optB88-vdW predicts that Au2Ga2Zn in P63/mmc, No. 194 has an electronic density of states near the Fermi level (within about 0.4 eV) of 0.359 states/eV per atom.
optB88-vdW gives ZrPd5As in P4/mmm an electronic density of states near the Fermi level (within about 0.4 eV) of 0.376 states/eV per atom.
GGA-PBEsol gives In4Sb3AsSn4S4 in R3m an electronic density of states near the Fermi level (within about 0.4 eV) of 0.110 states/eV per atom and an enthalpy of mixing ΔH_mix from the R3m end members InSbSnS and InAsSnS of 1.737 meV atom⁻¹.
GGA-PBEsol gives CNTiZr in P4mm, No. 99 an electronic density of states near the Fermi level (within about 0.4 eV) of 0.262 states/eV per atom.
OFR2 predicts that InMnMoO6Sc in R3, No. 146 has an electronic density of states near the Fermi level (within about 0.4 eV) of 0.290 states/eV per atom, a spin polarization near E_F of 98.60 % and a largest single-site spin moment (m_max) of 4.303 μB.
DFT-LDA predicts that a neutral In-site vacancy in InPdTi6 in Pm-3, No. 200 (32-atom cell) has an electronic density of states near the Fermi level (within about 0.4 eV) of 1.428 states/eV per atom.
OFR2 gives B3CoW3 in Cmcm, No. 63 an electronic density of states near the Fermi level (within about 0.4 eV) of 0.426 states/eV per atom.
HSE predicts that a substitutional Mg dopant (12-fold site) in delta-elemental chromium (6.25% Mg) has an electronic density of states near the Fermi level (within about 0.4 eV) of 0.488 states/eV per atom.
WC predicts that a neutral Cu vacancy in Ba3RuCu2O9 in P-3m1 (30-atom cell) has an electronic density of states near the Fermi level (within about 0.4 eV) of 0.593 states/eV per atom and a largest single-site spin moment (m_max) of 0.762 μB.
r²SCAN predicts that Ca2Ag4ZnGa3 in P-4m2 has an electronic density of states near the Fermi level (within about 0.4 eV) of 0.439 states/eV per atom.
r²SCAN predicts that a substitutional Li impurity at the vanadium site in C15 TaV2 in Fd-3m, No. 227 (1 in 16) has an electronic density of states near the Fermi level (within about 0.4 eV) of 1.035 states/eV per atom.
r2SCAN+D3(BJ) gives a neutral Ta-on-W antisite (site 3 of 3) in TaW3Se8 in Pmm2 (24-atom cell) an electronic density of states near the Fermi level (within about 0.4 eV) of 0.393 states/eV per atom.
SOGGA gives a substitutional Zn impurity at the In site in Al2CIn in P63/mmc, No. 194 (1 in 8) an electronic density of states near the Fermi level (within about 0.4 eV) of 0.192 states/eV per atom.
optPBE-vdW gives As2In7Sb5 in C2/m, No. 12 an electronic density of states near the Fermi level (within about 0.4 eV) of 0.568 states/eV per atom.
AM05 gives FeIn2O4 in I41/amd, No. 141 an electronic density of states near the Fermi level (within about 0.4 eV) of 0.486 states/eV per atom, a spin polarization near E_F of -95.06 % and a largest single-site spin moment (m_max) of 3.649 μB.
r²SCAN predicts that a substitutional Ni impurity at the Cu site in CuLaPdY in F-43m, No. 216 (1 in 8) has an electronic density of states near the Fermi level (within about 0.4 eV) of 0.702 states/eV per atom.
GGA-PBEsol predicts that a substitutional Ir impurity at the Co site in CoMoRu10 in R-3, No. 148 (1 in 4) has an electronic density of states near the Fermi level (within about 0.4 eV) of 1.079 states/eV per atom.
r²SCAN predicts that a substitutional Al impurity at the Ni site in AsGeNiZr in P4/nmm, No. 129 (1 in 8) has an electronic density of states near the Fermi level (within about 0.4 eV) of 0.454 states/eV per atom.
r2SCAN+SOC predicts that a substitutional Bi impurity at the Sb site in Ni3Sb in Pm-3n, No. 223 (1 in 8) has an electronic density of states near the Fermi level (within about 0.4 eV) of 1.098 states/eV per atom.
BEEF-vdW gives a substitutional Si impurity at the Ga site in Fe3Ga in Pm-3n, No. 223 (1 in 8) an electronic density of states near the Fermi level (within about 0.4 eV) of 0.680 states/eV per atom, a spin polarization near E_F of -15.83 %, a total spin magnetic moment of the cell of 51.24 μB and a largest single-site spin moment (m_max) of 2.230 μB.
WC predicts that a substitutional Ag impurity at the Rh site (site 1 of 2) in Rh2Sr in P63/mmc, No. 194 (12.5% Ag) has an electronic density of states near the Fermi level (within about 0.4 eV) of 1.069 states/eV per atom.
GGA-PBEsol gives neutral interstitial N in Cu4PdSb in F-43m, No. 216 (24-atom cell) an electronic density of states near the Fermi level (within about 0.4 eV) of 0.326 states/eV per atom.
r²SCAN predicts that a neutral Fe-on-Al antisite defect in Al2CuFeIr2Ti2 in P-4m2, No. 115 (32-atom cell) has an electronic density of states near the Fermi level (within about 0.4 eV) of 0.502 states/eV per atom, a spin polarization near E_F of 14.27 %, a total spin magnetic moment of the cell of 7.456 μB and a largest single-site spin moment (m_max) of 3.267 μB.
HSE predicts that CrSnO2 in R-3m has an electronic density of states near the Fermi level (within about 0.4 eV) of 0.103 states/eV per atom, a spin polarization near E_F of -2.44 % and a largest single-site spin moment (m_max) of 2.662 μB.
r²SCAN predicts that a substitutional Si impurity at the Al site in AlCu4Zr in F-43m, No. 216 (1 in 4) has an electronic density of states near the Fermi level (within about 0.4 eV) of 0.571 states/eV per atom.
r2SCAN+SOC predicts that Si substituting for Bi in Mg2InBi in P4/mmm (1 in 8) has an electronic density of states near the Fermi level (within about 0.4 eV) of 0.350 states/eV per atom.
optPBE-vdW gives Cd substituting for Pd in Y3PdAg2 in P-3m1 (1 in 6) an electronic density of states near the Fermi level (within about 0.4 eV) of 0.738 states/eV per atom.
r2SCAN+SOC gives a neutral Al-site vacancy (next to 8 Al and 2 Fe) in Al11FeLa in P-1, No. 2 (26-atom cell) an electronic density of states near the Fermi level (within about 0.4 eV) of 0.438 states/eV per atom.
HSE gives C5Ta3TiV in R3m, No. 160 an electronic density of states near the Fermi level (within about 0.4 eV) of 0.278 states/eV per atom.
SCAN gives a neutral P vacancy (8-fold site) in CaRh4P3 in P4/mmm (32-atom cell) an electronic density of states near the Fermi level (within about 0.4 eV) of 0.321 states/eV per atom.
DFT-LDA gives AsTiZr in I4/mmm, No. 139 an electronic density of states near the Fermi level (within about 0.4 eV) of 0.632 states/eV per atom.
vdW-DF-cx gives a substitutional Ga impurity at the B site in B2Co3Zr in P6/mmm, No. 191 (1 in 12) an electronic density of states near the Fermi level (within about 0.4 eV) of 0.551 states/eV per atom.